At the PET-MAD-S 1.6 (machine-learned potential) level, LiBrF6 (R-3m, no. 166) shows a lowest optical phonon at the zone centre (negative if imaginary) of -133.0 cm⁻¹. According to revTPSS, MgScTi (P3m1) has an energy of formation of 0.10 eV/atom.